DFT results

- Rb₃KHg₂F₉ [P-3m1]: r2SCAN n(Rb 4p) per atom summed over filled states 6.0, centroid of the occupied Rb 4p PDOS (E_F = 0) -9.02 eV, n(K 3p) per atom summed over filled states 6.0, centroid of the occupied K 3p PDOS (E_F = 0) -10.35 eV, n(Hg 5d) per atom summed over filled states 9.7, centroid of the occupied Hg 5d PDOS (E_F = 0) -4.84 eV
- LiNbF6 [R-3]: r2SCAN n(Nb 4d) per atom summed over filled states 2.2, occupied Nb 4d band center relative to the valence band maximum -2.74 eV, n(F 2p) per atom summed over filled states 5.5, occupied F 2p band center relative to the valence band maximum -1.20 eV
- Pd₆AgAu₅ [Cmmm]: r2SCAN n(Pd 4d) per atom summed over filled states 9.4, centroid of the occupied Pd 4d PDOS (E_F = 0) -1.92 eV, n(Ag 4d) per atom summed over filled states 9.8, centroid of the occupied Ag 4d PDOS (E_F = 0) -3.90 eV, n(Au 5d) per atom summed over filled states 9.7, centroid of the occupied Au 5d PDOS (E_F = 0) -3.68 eV
- Sc₅Ni₄Ge₄Si₂ [Immm]: r2SCAN n(Sc 3d) per atom summed over filled states 1.9, centroid of the occupied Sc 3d PDOS (E_F = 0) -2.17 eV, n(Ni 3d) per atom summed over filled states 8.9, centroid of the occupied Ni 3d PDOS (E_F = 0) -2.17 eV, n(Ge 4s) per atom summed over filled states 1.4, centroid of the occupied Ge 4s PDOS (E_F = 0) -9.26 eV
- HfNi₉Ge₂ [P4/mmm]: r2SCAN n(Hf 5d) per atom summed over filled states 3.3, centroid of the occupied Hf 5d PDOS (E_F = 0) -3.25 eV, n(Ni 3d) per atom summed over filled states 8.9, centroid of the occupied Ni 3d PDOS (E_F = 0) -1.97 eV, n(Ge 4s) per atom summed over filled states 1.5, centroid of the occupied Ge 4s PDOS (E_F = 0) -9.83 eV
- C15HClF10N2O2 [Cmc21]: r²SCAN+rVV10 n(C 2p) per atom summed over filled states 2.2, occupied C 2p band center relative to the valence band maximum -5.77 eV, n(H 1s) per atom summed over filled states 0.6, occupied H 1s band center relative to the valence band maximum -5.84 eV, n(O 2p) per atom summed over filled states 4.6, occupied O 2p band center relative to the valence band maximum -3.19 eV
- MgVNi₂ [P4/mmm]: r2SCAN n(V 3d) per atom summed over filled states 4.0, centroid of the occupied V 3d PDOS (E_F = 0) -2.56 eV, n(Ni 3d) per atom summed over filled states 8.9, centroid of the occupied Ni 3d PDOS (E_F = 0) -2.30 eV
- Ba2CaCr2O6 [I4/mmm]: r²SCAN+U n(Ba 5p) per atom summed over filled states 5.8, occupied Ba 5p band center relative to the valence band maximum -11.76 eV, n(Cr 3d) per atom summed over filled states 4.2, occupied Cr 3d band center relative to the valence band maximum -2.53 eV, n(O 2p) per atom summed over filled states 5.2, occupied O 2p band center relative to the valence band maximum -3.07 eV
- Ca₂LaAg₂Al₇ [R-3m]: r2SCAN n(Al 3p) per atom summed over filled states 2.5, centroid of the occupied Al 3p PDOS (E_F = 0) -2.98 eV
- Ni₂PTe₂ [P6₃/mmc]: r²SCAN+rVV10 n(Te 5p) per atom summed over filled states 4.2, centroid of the occupied Te 5p PDOS (E_F = 0) -3.56 eV
- YMg4Co [Pmma]: r2SCAN n(Y 4d) per atom summed over filled states 2.6, centroid of the occupied Y 4d PDOS (E_F = 0) -1.26 eV, n(Co 3d) per atom summed over filled states 8.1, centroid of the occupied Co 3d PDOS (E_F = 0) -1.74 eV
- Y₂Pt₃ZnGa₄ [P-4m2]: r2SCAN n(Y 4d) per atom summed over filled states 2.0, centroid of the occupied Y 4d PDOS (E_F = 0) -2.59 eV, n(Pt 5d) per atom summed over filled states 9.0, centroid of the occupied Pt 5d PDOS (E_F = 0) -3.73 eV, n(Zn 3d) per atom summed over filled states 9.9, centroid of the occupied Zn 3d PDOS (E_F = 0) -7.56 eV